W-O bond breaking by HF(aq) in WO₃ modeled as a WO₂(OH)-OWO₂OH cluster, 1 further explicit water, etchant at 1 mol/L, a path on which the metal first binds the new group | ωB97M-V/SMD//B3LYP-D4 (remark: this method missed its lab check; the vibrations don't confirm a saddle; the metal has fewer neighbors than in many solids, so may react far more easily than its film; the metal may hold too few waters; ωB97M-V's barriers on metals are below measured ones; forms with a further bridge, which can be much lower, were left out) | gas-phase electronic contribution to ΔG‡ at 25 °C 40.4 kJ/mol | continuum solvation contribution to ΔG‡ at 25 °C 9.2 kJ/mol | zero-point vibrational energy (ZPVE) contribution to the Gibbs energy of activation at 25 °C -2.2 kJ/mol | ΔH_therm contribution to ΔG‡(25 °C) -3.0 kJ/mol | entropic contribution (−TΔS‡) to the Gibbs free energy of activation at 25 °C 5.7 kJ/mol
gallium nitride (GaN) (space group P6₃mc), Be_Ga at a c-type screw threading dislocation, Burgers vector [0001], line along [0001], lowest core structure found, one defect per 10.4 Å of line | HSE06 on r²SCAN geometries (remark: not checked against measurements) | most stable charge state at the dislocation core with the Fermi level at mid-gap 1 e | most stable charge state in the bulk with the Fermi level at mid-gap -1 e | charge transition level ε(+1/-1) at the dislocation core, relative to the bulk VBM 1.96 eV | charge transition level ε(0/-1) in the bulk, relative to the VBM 0.39 eV
OH⁻-induced Ga–O cleavage of the anionic gallium silicate cluster model [Ga(OH)₃-OSi(OH)₃]⁻ in water, 3 further explicit waters, etchant at 1 mol/L, hydrolysis | ωB97M-V/SMD//B3LYP-D4 (remark: this method missed its lab check; continuum solvation is poor at so high a charge; the metal has fewer neighbors than in many solids, so may react far more easily than its film; the metal may hold too few waters; ωB97M-V's barriers on metals are below measured ones; forms with a further bridge, which can be much lower, were left out) | gas-phase electronic contribution to ΔG‡ at 25 °C 45.9 kJ/mol | continuum solvation contribution to ΔG‡ at 25 °C -16.3 kJ/mol | zero-point vibrational energy (ZPVE) contribution to the Gibbs energy of activation at 25 °C -4.3 kJ/mol | ΔH_therm contribution to ΔG‡(25 °C) -1.1 kJ/mol | entropic contribution (−TΔS‡) to the Gibbs free energy of activation at 25 °C 5.1 kJ/mol
amorphous In-Ga mixed oxide with a molar In-to-Ga ratio of 2:1, In atom (bonded to 6 O; 3.82 Å from the defect) at an O vacancy holding two H (charge 0; as two H on metals; the missing O was bonded to 1 In and 2 Ga; nearest metals Ga at 1.9 Å, Ga at 2.0 Å, In at 2.5 Å, In at 3.1 Å and In at 3.3 Å) | r2SCAN (remark: such values missed their lab check, which had only other elements; a learned potential made the glass) | ¹¹⁵In quadrupole coupling C_Q (eQV_zz/h) -180 MHz | EFG asymmetry parameter η 0.58
clean InP(110), reaction H2O(g) → OH* + H* (dissociative adsorption; OH goes to the In atom and H to the P atom) at two top atoms that face each other across a trough (bare In and bare P), 1.47 nm² cell | r²SCAN+rVV10 (remark: not checked against measurements) | energy of adsorption of the unreacted species (exothermic taken as negative) -0.99 eV | energy change on forming the product from the separated reactants -0.26 eV
sphalerite (SZn), germanium incorporated on the zinc sublattice (Ge_{Zn}), net spin 0 μB at charge +2 and 1 μB at charge +1 | DD-r²SCAN (remark: from an extrapolated curve; such barriers missed their lab check, and real ones can be far lower) | classical electron capture barrier at charge +2 from the configuration coordinate diagram 0.57 eV
grain boundary diffusion of O in bcc Nb along the Σ5(210)[001] symmetric tilt boundary | RPBE (remark: the same calculation in r2SCAN missed its lab check) | energy of substitutional O above the most favourable O configuration there 1.25 eV | energy of the O interstitial relative to the lowest-energy O configuration there 0.00 eV
HCHO adsorbed on (110)-oriented Mo precovered with ethylbenzene at 1.7 × 10¹⁴ molecules/cm², 1.75 nm² cell, PhEt: ethylbenzene | rev-vdW-DF2 (remark: the search may have missed a lower arrangement of the layer) | Bader charge on the adsorbate (net) -1.04 e | ΔΦ_ads -0.02 eV | highest harmonic wavenumber of the adsorbate 2911 1/cm
gaseous GeFBr3, name: tribromofluorogermane | binary-encounter-Bethe (BEB) theory on G0W0 levels//ωB97X-D3(BJ) (remark: not checked against measurements) | electron-impact total ionization cross section (TICS) at 12 eV 0.241 Å² | electron-impact total ionization cross section (TICS) at 15 eV 2.52 Å² | electron-impact total ionization cross section (TICS) at 20 eV 6.37 Å² | electron-impact total ionization cross section (TICS) at 30 eV 11.4 Å² | electron-impact total ionization cross section (TICS) at 50 eV 15.1 Å² | electron-impact total ionization cross section (TICS) at 70 eV 15.7 Å²
amorphous Ga-Zn oxide (Ga:Zn = 2:1), Zn atom (bonded to 4 O at 1.91 to 2.02 Å), defect-free, quenched sample 6 | r2SCAN (remark: such values missed their lab check; a learned potential made the glass) | nuclear quadrupole coupling constant C_Q of ⁶⁷Zn -14.9 MHz | EFG asymmetry parameter η 0.40
amorphous In-Ga mixed oxide with a molar In-to-Ga ratio of 1:2, O atom (bonded to 3 Ga; 3.73 Å from the defect) at interstitial H (charge -1; as H on metal; nearest metals Ga at 1.5 Å, In at 2.7 Å, Ga at 2.8 Å, Ga at 3.5 Å and Ga at 3.6 Å) | LAK on r²SCAN geometries (remark: such values missed their lab check; a learned potential made the glass; usually not the lowest form at this charge; includes a lasting rearrangement of the glass) | oxygen-17 quadrupolar coupling C_Q 4.25 MHz
CH₃CH₂I* dissociation to CH₂CH₂I* + H* on PF₃/Rh(111) with 3.0 PF₃ species/nm², 1.01 nm² cell | optB88-vdW//rev-vdW-DF2 (remark: not checked against measurements; an adsorbed state may be short-lived) | reaction energy for separately adsorbed reactants and products 0.50 eV
β-Si3N4(10-10) with 4.5 NH2 and 4.5 NH per nm², band of the antisymmetric deformation of CH3 bonded to N (12 modes per cell) at the reacting site after the step N-H* + Hf(NMe2)4 → N-Hf(NMe2)3* + HNMe2, 1.3 nm² cell | rev-vdW-DF2 (remark: not checked against measurements; the product may have lower forms) | IR intensity per cell from the dynamic dipole normal to the surface 14 km/mol
As_Al near the Al₂O₃/In₀.₅Ga₀.₅As(001) heterointerface on the cation-terminated face, 2.1 Å into the amorphous Al2O3 from interface 1, the upper cation-terminated (001) face of In0.5Ga0.5As against Al2O3, at a site bonded to 6 O | HSE06 (remark: one site in one model) | net spin magnetic moment in charge state +1 1 Bohr magnetons | nearest-neighbor distance of the As atom, to O, charge state +1 1.822 Å | Q(As) from IAO analysis, charge state +1 1.63 e | maximum Hirshfeld spin moment on a single atom (As), charge state +1 0.29 Bohr magnetons
pristine (001) facet of C54-type TiSi₂, reacted SOCl2 (split into S (on Si and Ti), O (on Si and Ti) and 2 × Cl (on Ti)), coverage 0.64 per nm² | r²SCAN on r²SCAN+rVV10 geometries (remark: the thin slab distorts; the surface is metastable, as it has a lower form; other products may be lower) | work function Φ of the adsorbate/substrate system 4.63 eV
aqueous-phase Si-C oxidation of Si(OH)F₂-CH₂SiH₃ (cluster model of either SiC or SiCO) by HO₂⁻, 3 further explicit waters, etchant at 1 mol/L, multistep oxidation | r²SCAN-D4/SMD//B3LYP-D4 (remark: this method missed its lab check; B3LYP-D4 and ωB97M-V disagree, so the saddle may be misplaced) | largest free energy barrier at 25 °C measured from the reactants or any preceding on- or off-pathway minimum 57.0 kJ/mol | decadic logarithm of the Eyring–Polanyi rate per bond in s⁻¹ at 25 °C with etchant at 1 mol dm⁻³ 2.8
Al(C2H5)2(Cp)(ads) → Al(C2H5)(Cp)(ads) + C₂H₅(ads) on RuAl(110) with Al/Ru termination | harmonic transition-state theory on rev-vdW-DF2 (remark: this method missed its lab check on barriers) | log10 of the reaction probability per gas-surface collision at 300 °C 0.0
reaction IrCl(CO)3* → Ir(CO)3* + Cl* on Si-terminated IrSi(011) (axes b < a < c) precovered with 7.6 Cl per nm², 1.57 nm² cell | optB88-vdW//rev-vdW-DF2 (remark: the same calculation in rev-vdW-DF2 missed its lab check on clean surfaces' barriers; the barrier may be far too high, as the path may not begin at the reactant's lowest pose; the layer rearranges into a higher form than its reference, and a lower one may exist; it binds differently on the clean surface) | TS energy shift, covered minus clean surface, gas-referenced 2.74 eV
gallium arsenide (GaAs), selenium incorporated on the arsenic sublattice neighboring carbon incorporated on the arsenic sublattice (Se_{As}–C_{As}), charge 0, atom: C with 4 Ga at 2.02 to 2.06 Å, part of the defect | r²SCAN ΔSCF (remark: such values missed their lab check; one k-point can split like atoms by about 0.3 eV) | C 1s core-level binding energy shift relative to substitutional C on the As site in charge state -1 0.29 eV | initial-state C 1s binding-energy shift with respect to the C_As defect with charge -1 0.29 eV | core-hole screening contribution to the C 1s binding-energy shift with respect to substitutional C_As with charge -1 0.00 eV
Ge, substitutional iron (Fe_{Ge}), at the measured lattice, charge -2, spin 2, about D2d symmetry | HSE06 | integrated spin density summed over all Fe sites 3.56 electrons | integrated spin density summed over all Ge sites 0.43 electrons
rutile GeO2 (space group P42/mnm), As on Ge's site next to a vacancy of Ge, charge -2, spin 1/2, about C1 symmetry, nucleus: O with 2 Ge at 1.77 Å, 2.79 Å from the atom with the most spin | r²SCAN on HSE06 geometries | N↑ − N↓ in the atom's Voronoi cell 0.036 electrons
hafnium zirconium oxide (HfZrO₄) (space group P2₁), interstitial phosphorus atom (Pᵢ), an ordered alloy | r2SCAN (remark: the guest may have taken a host atom's site; this charge state isn't settled) | Bader charge of the P atom in charge state -5 -1.43 e
zincblende BP (space group F-43m), interstitial tungsten atom (Wᵢ), neutral | r²SCAN + T-matrix and Boltzmann transport (remark: this method missed its lab check; rough, as a distortion around the defect is nearly unstable; its structure depends on the supercell's size) | lattice thermal conductivity (LTC) with 1 × 10^17 defects/cm^3 at room temperature 460 W/m-K | lattice thermal conductivity κL (300 K, 1e18 defects/cm³) 387 W/m-K | lattice thermal conductivity at room temperature for a defect concentration of 1 × 10¹⁹ cm⁻³ 212 W/m-K | lattice heat conductivity for 1 × 10²⁰ defects per cubic centimetre at room temperature 64.5 W/m-K
polar orthorhombic (Pca21) Hf₀.₅Zr₀.₅O₂ with N on 3.12% of the anion sites and F on 3.12% of the anion sites, stress-free, one quasi-random Hf16Zr16O60N2F2 cell | HSE06 on r²SCAN+rVV10 geometries (remark: not checked against measurements) | computed energy band gap (counting any defect levels) 5.30 eV